Task: estimate the AMSET (on r²SCAN's bands) result for chalcopyrite ZnGeAs$_2$ (I$\bar{4}$2d) (wavelength: 630, thickness: 500, diameter: 5, bias: 0, gap: HSE06, bands: semilocal, shift: 0.16) (remark: with an input set by hand).
Answer: mobility of electrons in the photodiode 14940.7 cm²/(V s) and mobility of holes in the photodiode 680.1 cm²/(V s)

Q: What does AMSET (on HSE06's bands) give for PbBi$_2$S$_4$ (R$\bar{3}$m) (wavelength: 940, thickness: 800, diameter: 10, bias: 2.8, gap: HSE06, bands: hse06)?
A: The mobility of electrons in the photodiode is 130.5 cm²/(V s) and the mobility of holes in the photodiode is 39.2 cm²/(V s).

Q: What does AMSET (on r²SCAN's bands) give for CaO (P6$_3$/mmc) (wavelength: 193, thickness: 2000, diameter: 50, bias: 3, gap: HSE06, bands: semilocal)?
A: The mobility of electrons in the photodiode is 102.7 cm²/(V s) and the mobility of holes in the photodiode is 26.5 cm²/(V s).

Q: What does AMSET (on r²SCAN's bands) give for CdZn2Ge3As2P4 (Fdd2)?
A: The mobility of electrons in the photodiode is 2149.4 cm²/(V s) and the mobility of holes in the photodiode is 336.9 cm²/(V s).

Task: estimate the AMSET (on r²SCAN's bands) result for YSbO$_4$ (P2/c) (wavelength: 193, thickness: 1000, diameter: 30, bias: 2, gap: HSE06, bands: semilocal).
Answer: mobility of electrons in the photodiode 55.7 cm²/(V s) and mobility of holes in the photodiode 2.8 cm²/(V s)

Task: estimate the AMSET (on HSE06's bands) result for InTe (R3m) (wavelength: 940, thickness: 600, diameter: 5, bias: 1.2, gap: HSE06, bands: hse06).
Answer: mobility of electrons in the photodiode 300.2 cm²/(V s) and mobility of holes in the photodiode 224.5 cm²/(V s)

Q: What does AMSET (on r²SCAN's bands) give for orthorhombic LaLuO$_3$?
A: The mobility of electrons in the photodiode is 2.9 cm²/(V s) and the mobility of holes in the photodiode is 2.8 cm²/(V s).

Task: estimate the AMSET (on r²SCAN's bands) result for K$_2$Na$_2$ZnAs$_2$ (R$\bar{3}$m).
Answer: mobility of electrons in the photodiode 67.9 cm²/(V s) and mobility of holes in the photodiode 3.9 cm²/(V s)

Task: estimate the AMSET (on r²SCAN's bands) result for MgSnN$_2$ (Pbam) (wavelength: 470, thickness: 500, diameter: 20, bias: 1.2, gap: HSE06, bands: semilocal).
Answer: mobility of electrons in the photodiode 1293.1 cm²/(V s) and mobility of holes in the photodiode 12.0 cm²/(V s)

Q: What does AMSET (on HSE06's bands) give for Te$_4$Se (P3$_1$21) (wavelength: 1000, thickness: 600, diameter: 5, bias: 1.2, gap: HSE06, bands: hse06)?
A: The mobility of electrons in the photodiode is 1046.2 cm²/(V s) and the mobility of holes in the photodiode is 362.2 cm²/(V s).

Task: estimate the AMSET (on r²SCAN's bands) result for CaHfTeO$_6$ (P312) (wavelength: 193, thickness: 2000, diameter: 80, bias: 5, gap: HSE06, bands: semilocal).
Answer: mobility of electrons in the photodiode 38.4 cm²/(V s) and mobility of holes in the photodiode 1.0 cm²/(V s)

Task: estimate the AMSET (on r²SCAN's bands) result for Bi$_2$ZrO$_4$F$_2$ (Aea2).
Answer: mobility of electrons in the photodiode 13.2 cm²/(V s) and mobility of holes in the photodiode 1.5 cm²/(V s)

Task: estimate the AMSET (on r²SCAN's bands) result for SiS2 (Pna21) (wavelength: 248, thickness: 2000, diameter: 50, bias: 3, gap: HSE06, bands: semilocal).
Answer: mobility of electrons in the photodiode 22.5 cm²/(V s) and mobility of holes in the photodiode 13.7 cm²/(V s)

Task: estimate the AMSET (on r²SCAN's bands) result for K$_3$Na$_3$Sc$_2$In$_4$O$_{12}$ (P$\bar{3}$m1).
Answer: mobility of electrons in the photodiode 99.0 cm²/(V s) and mobility of holes in the photodiode 6.2 cm²/(V s)

Q: What does AMSET (on r²SCAN's bands) give for MgZnGe2As4 (I-4) (wavelength: 630, thickness: 500, diameter: 5, bias: 0, gap: HSE06, bands: semilocal)?
A: The mobility of electrons in the photodiode is 5069.2 cm²/(V s) and the mobility of holes in the photodiode is 427.0 cm²/(V s).

Q: What does AMSET (on r²SCAN's bands) give for HgCdBr4 (R-3m) (wavelength: 355, thickness: 2000, diameter: 50, bias: 3, gap: HSE06, bands: semilocal)?
A: The mobility of electrons in the photodiode is 28.9 cm²/(V s) and the mobility of holes in the photodiode is 3.7 cm²/(V s).

Q: What does AMSET (on r²SCAN's bands) give for Sn$_3$O$_4$ (P2$_1$/c)?
A: The mobility of electrons in the photodiode is 56.4 cm²/(V s) and the mobility of holes in the photodiode is 13.5 cm²/(V s).

Q: What does AMSET (on r²SCAN's bands) give for PbGa$_2$O$_5$ (Cmcm) (wavelength: 355, thickness: 2000, diameter: 80, bias: 5, gap: HSE06, bands: semilocal)?
A: The mobility of electrons in the photodiode is 147.8 cm²/(V s) and the mobility of holes in the photodiode is 8.3 cm²/(V s).

Q: What does AMSET (on r²SCAN's bands) give for Ba$_7$SrBi$_4$Al$_4$O$_{24}$ (P$\bar{4}$3m) (wavelength: 580, thickness: 500, diameter: 5, bias: 0, gap: HSE06, bands: semilocal, shift: -0.04) (remark: with an input set by hand)?
A: The mobility of electrons in the photodiode is 360.2 cm²/(V s) and the mobility of holes in the photodiode is 9.0 cm²/(V s).

Task: estimate the AMSET (on r²SCAN's bands) result for CdGaAsS (R3m) (wavelength: 530, thickness: 600, diameter: 10, bias: 0.5, gap: HSE06, bands: semilocal).
Answer: mobility of electrons in the photodiode 1694.0 cm²/(V s) and mobility of holes in the photodiode 212.3 cm²/(V s)

Task: estimate the AMSET (on r²SCAN's bands) result for Sr$_3$Ca$_6$Sn$_2$GeS$_{12}$ (P3m1) (wavelength: 580, thickness: 500, diameter: 5, bias: 0, gap: HSE06, bands: semilocal).
Answer: mobility of electrons in the photodiode 93.4 cm²/(V s) and mobility of holes in the photodiode 153.9 cm²/(V s)

Task: estimate the AMSET (on r²SCAN's bands) result for Ca$_2$Ga$_2$O$_5$ (Pnma) (wavelength: 248, thickness: 2000, diameter: 80, bias: 5, gap: HSE06, bands: semilocal).
Answer: mobility of electrons in the photodiode 111.3 cm²/(V s) and mobility of holes in the photodiode 13.5 cm²/(V s)